LDA run on Sn₃S₄Se₂ (R3, No. 146) finished: theoretical minimum direct band gap = 1.171 eV